Simulation summary

Within PBE0-D3(BJ)//ωB97X-D3(BJ), e + Ni(NH₃) → NH₃+ + Ni- + e (ion-pair production, gas phase) (remark: not checked against measurements; a ground state's spin is unsure) is found to have a thermochemical threshold energy at 0 K of 9.69 eV.
Within PBE0-D3(BJ)//ωB97X-D3(BJ), dissociative electron capture by gaseous MoOCl₃ to give MoOCl₂⁻ and atomic chlorine (remark: not checked against measurements) is found to have a thermochemical threshold energy at 0 K of 1.37 eV.
Within B2GP-PLYP-D3(BJ)//ωB97X-D3(BJ), the gas-phase ion-pair formation e⁻ + SeHEt → SeH⁻ + C2H5⁺ + e⁻ (remark: not checked against measurements) is found to have a thermochemical threshold energy at 0 K of 8.58 eV.
the gas-phase dissociative ionization e⁻ + BMe2(NH2) → BMe(NH2)⁺ + CH3 + 2 e⁻ was studied in r2SCAN-D4//ωB97X-D3(BJ) (remark: not checked against measurements), where its thermochemical threshold energy at 0 K equals 10.28 eV.
Within r2SCAN-D4//ωB97X-D3(BJ), the gas-phase ion-pair dissociation e⁻ + WF₃Cl → WF₂Cl⁺ + F⁻ + e⁻ (remark: not checked against measurements; a ground state's spin is unsure) is found to have a thermochemical threshold energy at 0 K of 10.27 eV.
Within ωB97M-V//ωB97X-D3(BJ), the gas-phase ion-pair formation e⁻ + GeMe(NH2)2 → GeMe(NH2)⁺ + NH2⁻ + e⁻ (remark: not checked against measurements) is found to have a thermochemical threshold energy at 0 K of 9.32 eV.
Within PBE0-D3(BJ)//ωB97X-D3(BJ), the gas-phase dissociative ionization e⁻ + Ru(C2Me2)(CO)3 → Ru(CO)3⁺ + MeC≡CMe + 2 e⁻ (C2Me2: 2-butyne) (remark: not checked against measurements) is found to have a thermochemical threshold energy at 0 K of 9.47 eV.
the gas-phase ion-pair formation e⁻ + CF2ClCF2Cl → CF2Cl⁺ + CF2Cl⁻ + e⁻ (parent molecule: 1,2-dichlorotetrafluoroethane) was studied in CCSD(T)//ωB97X-D3(BJ) (remark: not checked against measurements), where its thermochemical threshold energy at 0 K equals 10.31 eV.
Within ωB97M-V//ωB97X-D3(BJ), ReI₃⁺ formation from gas-phase ReI₄ (e⁻ + ReI₄ → ReI₃⁺ + I + 2e⁻) (remark: not checked against measurements) is found to have a thermochemical threshold energy at 0 K of 9.79 eV.
Within B2GP-PLYP-D3(BJ)//ωB97X-D3(BJ), the gas-phase dissociative ionization e⁻ + SiH2(OMe2) → SiH(OMe2)⁺ + H + 2 e⁻ (remark: not checked against measurements) is found to have a thermochemical threshold energy at 0 K of 9.06 eV.
Within ωB97M-V//ωB97X-D3(BJ), the electron-induced heterolytic dissociation AuCl(N₂) → AuCl⁻ + N₂⁺ in the gas phase (remark: not checked against measurements; unsure, as CCSD(T) disagrees) is found to have a thermochemical threshold energy at 0 K of 15.03 eV.
Within ωB97M-V//ωB97X-D3(BJ), the gas-phase dissociative electron attachment e⁻ + 1-C4H8 → CH3CHCHCH2⁻ + H (parent molecule: 1-butene) (remark: not checked against measurements) is found to have a thermochemical threshold energy at 0 K of 3.10 eV.
the gas-phase dissociative ionization e⁻ + Ni(MeCp)(allyl) → Ni(allyl)⁺ + MeCp + 2 e⁻ was studied in r2SCAN-D4//ωB97X-D3(BJ) (remark: not checked against measurements), where its thermochemical threshold energy at 0 K equals 10.76 eV.
the gas-phase dissociative ionization e⁻ + TiCl(OMe) → TiCl⁺ + OCH3 + 2 e⁻ was studied in CCSD(T)//ωB97X-D3(BJ) (remark: not checked against measurements), where its thermochemical threshold energy at 0 K equals 12.11 eV.
the dissociative (e,2e) reaction of gas-phase Hf(O)H₂ leading to atomic H and rearranged Hf(O)H⁺ was studied in PBE0-D3(BJ)//ωB97X-D3(BJ) (remark: not checked against measurements), where its thermochemical threshold energy at 0 K equals 10.17 eV.
the gas-phase ion-pair formation e⁻ + MoCpCl(CO)2 → MoCpCl(CO)⁻ + CO⁺ + e⁻ was studied in r2SCAN-D4//ωB97X-D3(BJ) (remark: not checked against measurements; a ground state's spin is unsure), where its thermochemical threshold energy at 0 K equals 14.07 eV.
dissociative electron attachment to gas-phase AlCl₂(NH₂) forming NH₂⁻ and AlCl₂ was studied in CCSD(T)//ωB97X-D3(BJ) (remark: not checked against measurements), where its thermochemical threshold energy at 0 K equals 3.88 eV.
the gas-phase dissociative electron attachment e⁻ + In(CH2SiMe3)Cl2 → InCl2 + CH2SiMe3⁻ was studied in B2GP-PLYP-D3(BJ)//ωB97X-D3(BJ) (remark: not checked against measurements), where its thermochemical threshold energy at 0 K equals 2.00 eV.
Within B2GP-PLYP-D3(BJ)//ωB97X-D3(BJ), gas-phase CO⁺ formation via e⁻ + Ru(CO)(N₂) → Ru(N₂) + CO⁺ + 2e⁻ (remark: not checked against measurements) is found to have a thermochemical threshold energy at 0 K of 16.39 eV.
the gas-phase dissociative electron attachment e⁻ + MoCl4(OiPr) → MoCl3(OiPr)⁻ + Cl was studied in ωB97M-V//ωB97X-D3(BJ) (remark: not checked against measurements; far from the other functionals), where its thermochemical threshold energy at 0 K equals -0.18 eV.
Within PBE0-D3(BJ)//ωB97X-D3(BJ), the gas-phase ion-pair formation e⁻ + NHtBu → (CH3)2CNH⁺ + CH3⁻ + e⁻ (parent molecule: tert-butylaminyl radical) (remark: not checked against measurements) is found to have a thermochemical threshold energy at 0 K of 9.62 eV.
Within CCSD(T)//ωB97X-D3(BJ), Ir(CO)₂⁺ formation from gas-phase IrCl(CO)₂ (e⁻ + IrCl(CO)₂ → Ir(CO)₂⁺ + Cl + 2e⁻) (remark: not checked against measurements; a ground state's spin is unsure) is found to have a thermochemical threshold energy at 0 K of 12.37 eV.
the gas-phase ion-pair formation e⁻ + InCl2(NSi2H6) → InCl2⁻ + NSi2H6⁺ (rearranged) + e⁻ was studied in ωB97M-V//ωB97X-D3(BJ) (remark: not checked against measurements), where its thermochemical threshold energy at 0 K equals 5.65 eV.
the gas-phase dissociative electron attachment e⁻ + BBr2 → BBr⁻ + Br was studied in CCSD(T)//ωB97X-D3(BJ) (remark: not checked against measurements), where its thermochemical threshold energy at 0 K equals 2.45 eV.
the gas-phase dissociative ionization e⁻ + MnO2F → MnO2⁺ + F + 2 e⁻ was studied in ωB97M-V//ωB97X-D3(BJ) (remark: not checked against measurements; the double hybrid and the other functionals disagree; a ground state's spin is unsure), where its thermochemical threshold energy at 0 K equals 14.55 eV.
the gas-phase dissociative electron attachment e⁻ + GeHEt3 → GeEt3⁻ + H was studied in ωB97M-V//ωB97X-D3(BJ) (remark: not checked against measurements), where its thermochemical threshold energy at 0 K equals 2.29 eV.
Within r2SCAN-D4//ωB97X-D3(BJ), the gas-phase ion-pair formation e⁻ + MoO2(OiPr) → MoO(OiPr)⁺ + O⁻ + e⁻ (remark: not checked against measurements) is found to have a thermochemical threshold energy at 0 K of 12.63 eV.
Within r2SCAN-D4//ωB97X-D3(BJ), the gas-phase ion-pair formation e⁻ + Rh(CO)3 → Rh(CO)2⁻ + CO⁺ + e⁻ (remark: not checked against measurements) is found to have a thermochemical threshold energy at 0 K of 13.20 eV.
the gas-phase DEA channel IrF(CO) + e⁻ → IrF⁻ + CO was studied in r2SCAN-D4//ωB97X-D3(BJ) (remark: not checked against measurements), where its thermochemical threshold energy at 0 K equals 1.37 eV.
the gas-phase dissociative ionization e⁻ + AlBr3(OMe2) → AlBr2(OMe2) + Br⁺ + 2 e⁻ was studied in PBE0-D3(BJ)//ωB97X-D3(BJ) (remark: not checked against measurements), where its thermochemical threshold energy at 0 K equals 16.19 eV.
Within CCSD(T)//ωB97X-D3(BJ), the electron-induced heterolytic dissociation AgCl(C₂H₄) → AgCl⁻ + C₂H₄⁺ in the gas phase (remark: not checked against measurements) is found to have a thermochemical threshold energy at 0 K of 10.09 eV.
the gas-phase dissociative electron attachment e⁻ + VO2Br → VOBr⁻ + O was studied in r2SCAN-D4//ωB97X-D3(BJ) (remark: not checked against measurements), where its thermochemical threshold energy at 0 K equals 3.98 eV.